With transition-state theory on rev-vdW-DF2//r2SCAN+rVV10, we obtain for tetrakis(dimethylamido)hafnium adsorbed on a full inhibitor layer of 1,2,4-triazole (bound by triazole → C2H3N3*; 2.7 per nm²) on clean tungsten (110) surface (1.48 nm² periodic slab model) (remark: not checked against measurements; with estimated vibrations) an Arrhenius Ea for molecular desorption at 250 °C of 1.23 eV, a log10 of the first-order rate constant for molecular desorption in s⁻¹ at 150 °C of 9.0 and a log10 of the first-order rate constant for molecular desorption in s⁻¹ at 250 °C of 11.8. Calculations on a 6-atom Mo cluster on TiN(111), with a full layer of F in the places of the next N with r2SCAN+rVV10 (remark: an idealized termination; this method missed its lab check; reactions weren't searched for, so a lower one may exist) yield a ΔE (surface-bond-breaking vs lowest-energy intact configuration) of -2.77 eV. Calculations on an O atom (bonded to 3 Ga; 3.50 Å from the defect) at interstitial H (charge +1; as a hydroxyl; nearest metals Ga at 2.3 Å, Ga at 2.6 Å, Ga at 2.6 Å, Ga at 2.7 Å and Ga at 2.9 Å) in amorphous In-Ga oxide (In:Ga = 1:5) with DFT (r2SCAN) (remark: such values missed their lab check; a learned potential made the glass) yield a C_Q(¹⁷O) of 6.58 MHz and an asymmetry parameter η of the electric field gradient tensor of 0.12. Calculations on the etch step *NbF2 + *F → NbF3(g) (the Nb is an adatom, and takes F from the terrace) on Nb(110) whose terrace holds 7.3 F atoms per nm² (in-plane supercell area: 1.23 nm2) with r2SCAN+rVV10 (remark: not checked against measurements; the open-shell product is less sure) yield an energy of reaction with the products at infinite separation of 4.09 eV and an energy to desorb the gaseous product of 3.37 eV. Calculations on the reaction PH3(g) → PH2* + H* (dissociative adsorption) at the two atoms of one dimer (bare Ge and bare Ge) on otherwise H-covered Si(001) with a (2×1) reconstruction (2.36 nm² simulation cell) with r2SCAN+rVV10 (remark: this method missed its lab check on barriers) yield a ΔE‡ (from the adsorbed state) of 0.74 eV, a saddle-point energy relative to the separated reactants of -0.24 eV and a backward reaction barrier of 1.61 eV. Calculations on the aqueous cleavage of the Ge-Si bond of Ge(SiH3)(OH)2-SiH3 (a cluster model of SiGe) by HO2⁻ (keeping its O-O bond) (3 further explicit waters, etchant at 1 mol/L, an alternative to the lowest path found, associative path) with r2SCAN-D4/SMD//B3LYP-D4 (remark: this method missed its lab check; rough, as a constrained structure stands in for a saddle; ωB97M-V's barriers for Ge and SiGe are far above those from measured etch rates) yield an activation free energy at 25 °C (largest rise from the reactants or any earlier minimum) of 79.1 kJ mol⁻¹. Calculations on Rh_Si in 4H-carborundum (lowest-energy structure taken separately for each charge) with DD-r2SCAN (remark: not checked against measurements) yield a relaxation volume in charge state 0 of 5.2 Å³, a dE_f/dε for biaxial strain in the (001) plane, tension positive, q = 0 of -73 meV/% and a ∂E_form/∂ε for [100] uniaxial loading with free lateral relaxation, tensile strain positive, charge 0 of -29 meV/%. With transition-state theory on optB88-vdW//r2SCAN+rVV10, we obtain for the reaction Hf(NEtMe)4 → C12H31HfN4* + H* (by C-H scission; Hf(NEtMe)4 = tetrakis(ethylmethylamido)hafnium) at a full inhibitor layer of bis(dimethylamino)dimethylsilane (bound by SiMe2(NMe2)2 → SiC6H17N2* + ½ H2; 1.9 per nm²), less one molecule per cell, on clean ruthenium (0001) surface (1.57 nm² supercell, gas pressure 10 Pa) (remark: not checked against measurements; with estimated vibrations) an Arrhenius Ea of the reaction from the adsorbed state at 250 °C of 0.72 eV, a base-10 logarithm of the unimolecular rate constant from the adsorbed state in s⁻¹ at 250 °C of 2.8, a log10 of the back-reaction rate constant in s⁻¹ at 250 °C of 6.8 and a log10 of the reactive sticking probability at 250 °C of -3.6. With r2SCAN+rVV10, we obtain for the band of the bend of OH bonded to Si (the 3rd highest in wavenumber of 3 such; one mode per cell) at the reacting site after the step O-H* + SiMe2(NMe2)2 → O-SiMe(NMe2)2* + CH4 on SiO2(101) (α-cristobalite, 4.9 single silanols/nm²) (slab model with a cell area of 1.6 nm²) (remark: such values missed their lab check in r2SCAN+rVV10; the product may have lower forms; less sure, as it couples to atoms that were held) a harmonic frequency ω of 893 1/cm and a harmonic wavenumber with deuterium substituted for hydrogen of 653 1/cm. Calculations on wurtzite AlN alloyed with In at 33.3% of the cation sites ((0001) thin film under 0% biaxial strain, one quasirandom Al32In16N48 supercell, monodomain state) with DFT (r2SCAN) (remark: not checked against measurements) yield an e33 piezoelectric coefficient of 1.26 C/m², an e31 piezoelectric coefficient of -0.57 C/m², an e15 piezoelectric coefficient of -0.37 C/m² and an e31,f of -0.96 C/m². With HSE06 + Boltzmann transport with a constant mean free path, we obtain for Hf2GaSb3 (space group P-4m2) (r2SCAN structure) (remark: the same calculation in r2SCAN missed its lab check; the mean Hall coefficient's sign depends on the scattering that is assumed; so anisotropic that a polycrystal's value can lie far from the mean) a 295 K ordinary Hall coeff. (low field, B along a, − for electrons, + for holes) of 1.81 ×10⁻¹⁰ m³/C, a low-field ordinary Hall coefficient RH at 295 K for B ∥ c of 2.29 ×10⁻¹⁰ m³/C and a direction-averaged initial slope dρ_H/dB of the ordinary Hall resistivity at 295 K (negative if electron-like) of 1.97 ×10⁻¹⁰ m³/C. With r2SCAN+rVV10, we obtain for the band of the antisymmetric N-H stretch of weakly hydrogen-bonded NH2 bonded to Si (the lower in wavenumber of 2 such; one mode per cell) at the reacting site after the step Mo(CO)6 → Mo(CO)5* + CO on β-Si3N4(0001) with NH2 and NH coverages of 6.0 and 6.0 nm⁻² (slab model with a cell area of 1.5 nm²) (remark: not checked against measurements; the product may have lower forms) an IIR per cell (E ⊥ surface) of 7.3 km/mol. Calculations on gaseous NiOI (name: iodooxonickel) with r2SCAN-D4//ωB97X-D3(BJ) (remark: not checked against measurements; lacks the spin-orbit correction) yield an adiabatic ionisation energy to the rearranged cation of 9.72 eV. Calculations on one Ar atom in a-SiN:H with 20 at.% H (Si44N62H26 model) (at the bottleneck found in one amorphous cell, encircled by 7 Si and 7 N atoms, centered 1.72 Å from the closest unperturbed network atom, Ar and H making the closest contact at 2.33 Å) with transition-state theory on r2SCAN+rVV10 (remark: not checked against measurements; the glass is a bond-switching model; bonds of the glass change; uncertain by an order of magnitude or more; a real film may be far more permeable) yield a cell-specific log10 permeability (mol/(m s Pa), dilute gas, T = 25 °C) of -68.6, a cell-specific log10 permeability (mol/(m s Pa), dilute gas, T = 200 °C) of -48.6 and a cell-specific log10 permeability (mol/(m s Pa), dilute gas, T = 400 °C) of -38.4. With harmonic transition-state theory on r2SCAN+rVV10//rev-vdW-DF2, we obtain for C2H5* → C2H4* + H* on Al-terminated θ-CuAl2(001) with 10.9 O/nm² preadsorbed (periodic surface cell of 1.46 square nanometres) (remark: the same calculation in rev-vdW-DF2 missed its lab check on clean surfaces' barriers; the surface itself rearranges; an adsorbed state may be short-lived; the layer has a lower arrangement that the search missed; may include a further rebuilding of the surface) a log₁₀ of the forward rate constant kf (s⁻¹) at 200 °C of -1.1, a log₁₀ of the forward rate constant kf (s⁻¹) at 300 °C of 1.3 and a log₁₀ of the forward rate constant kf (s⁻¹) at 400 °C of 3.0. Calculations on Al(CH3)Cl2* dissociation to AlCl2* + CH3* on RuAl(100)-Al with rev-vdW-DF2 (remark: this method puts whole depositions too far uphill) yield a ΔE_rxn (species adsorbed separately) of 0.73 eV. With optB88-vdW//r2SCAN+rVV10, we obtain for the reaction [C4H9S]* + HfCl4 → Cl* + [C4H9S]HfCl3 at a full inhibitor layer of butanethiol (bound by BuSH + OH* → C4H9S* + H2O; 5.2 per nm²) on amorphous InGaZnO4 surface bearing 6.9 OH groups per nm² (1.16 nm² periodic slab model) (remark: not checked against measurements; one patch of a glass that a learned potential made; the separated products may be too high; the slab has a lower form) an E(separated products) − E(separated reactants) of 0.54 eV. Calculations on an intermediate of the gas-phase reaction Al(CH3CH(CH3)O)(CH3)2 + cyclo[OSiH2OSiH2OSiH2] → Al(OSiH2OSiH2OSiH2OCH(CH3)2)(CH3)2 (singlet, with both the old and the new bonds; second reactant: a molecular model of a siloxane ring of three Si; surface modeled: silica) with ωB97X-D3(BJ) yield an Al–O distance (bond broken in the reaction) of 1.81 Å, a Mayer bond order of the Al–O bond broken in the reaction of 0.68, a Si–O distance (bond broken in the reaction) of 1.77 Å, a Mayer bond order of the Si–O bond broken in the reaction of 0.76, a d(Al–O) for the bond formed by the reaction of 1.90 Å and a Mayer bond order (MBO) of the Al–O bond created during the reaction of 0.55. Calculations on a single Pt adatom on bare β-Mo2N(001) with r2SCAN+rVV10 (remark: this method missed its lab check on barriers; the slab's magnetism may be an artefact) yield a hopping diffusion barrier E_hop along the lowest-barrier direction of 1.670 eV and a hopping diffusion barrier along the second easiest direction of 1.722 eV. Calculations on the surface dissociation step C2H5* + * → CH3CH* + H* on Al/Co-terminated CoAl(110) with RPBE//rev-vdW-DF2 yield a forward activation barrier from the adsorbed reactant of 0.30 eV. With r2SCAN+rVV10, we obtain for an individual Cu ad-atom on Cu(111) whose topmost layer has one in four atoms replaced by Bi (remark: this method missed its lab check on metal adatoms; the added element's arrangement is assumed) an adsorption energy referenced to the isolated gas-phase atom (negative if bound) of -2.964 eV. With collision theory for hard spheres 5 Å across, we obtain for the gas-phase protolysis Hf(N(CH3)2)4 + HCl → Hf(N(CH3)2)3Cl + HN(CH3)2 (remark: not checked against measurements; no saddle was found, and the real rate may be far lower) a log10 rate constant (upper bound, cm3 molecule-1 s-1, 100 °C, high-P limit) of -9.4, a log10 rate constant (upper bound, cm3 molecule-1 s-1, 200 °C, high-P limit) of -9.4, a log10 rate constant (upper bound, cm3 molecule-1 s-1, 300 °C, high-P limit) of -9.3 and a log10 rate constant (upper bound, cm3 molecule-1 s-1, 400 °C, high-P limit) of -9.3. With ωB97M-V/SMD//B3LYP-D4 with 12 explicit outer waters, we obtain for C3H6NO2S(1−) (solvent: water) (singlet, protonated at thiol S; ligand, in any protonation state: L-cysteinate) a mean net charge of the outer water shell from IAO population analysis of -0.46 e. Calculations on the abstraction HfCl4(g) + SiH3(g) → HfCl3(g) + SiH3Cl(g) with PW6B95-D3(BJ)//ωB97X-D3(BJ) (remark: the same calculation in ωB97M-V missed its lab check on transition metals' reaction enthalpies; strong spin-orbit coupling is left out) yield a 298 K reaction enthalpy of 44.1 kJ mol⁻¹.